Simulation summary

compound; system; functional; remark; result
amorphous Ga-Zn oxide (Ga:Zn = 1:5); "Zn atom (bonded to 4 O; 3.18 Å from the defect) at an O vacancy (charge 0; the missing O was bonded to 1 Ga and 2 Zn; nearest metals Ga at 1.5 Å, Zn at 1.5 Å, Zn at 1.8 Å, Ga at 3.1 Å and Zn at 3.2 Å)"; HSE06 on r2SCAN geometries; "such values missed their lab check; a learned potential made the glass"; QCC C_Q for Zn-67 42.1 MHz
reaction Ir(EtCp)* + H* → Ir* + EtCpH* on Ir(100); EtCpH: 1-ethylcyclopentadiene; harmonic transition-state theory on r2SCAN+rVV10//rev-vdW-DF2; "the same calculation in rev-vdW-DF2 missed its lab check on barriers; only an estimate, as no saddle converged"; "200 °C forward rate constant per site at unit coverages, log10(k/s⁻¹) -22.2; 300 °C forward rate constant per site at unit coverages, log10(k/s⁻¹) -15.8; 400 °C forward rate constant per site at unit coverages, log10(k/s⁻¹) -11.4; log10 k_b (s⁻¹ per site, unit coverages) at 300 °C -6.7"
monoclinic HfO2(-111) bearing 2.3 terminal OH and 2.3 bridging OH per nm² (hydroxylated); "reaction O-TiCl3* + H2O → O-TiCl2(OH)* + HCl (co-reactant's ligand exchange; following O-H* + TiCl4 → O-TiCl3* + HCl; the grafted Ti is bonded to two O of the surface), A_cell = 1.31 nm²"; HSE06-D3(BJ)//r2SCAN+rVV10; the saddle covers only part of the step; theoretical E_LUMO − E_HOMO of the thin slab in the TS configuration (surface states counted) 3.51 eV
amorphous InGaO_x (In/Ga = 1/1); O atom (bonded to 2 In and 1 Ga at 1.83 to 2.22 Å), non-defective cell, melt-quench realization 5; HSE06 on r2SCAN geometries; "such values missed their lab check; a learned potential made the glass"; C_Q (e²qQ/h) of ¹⁷O 5.61 MHz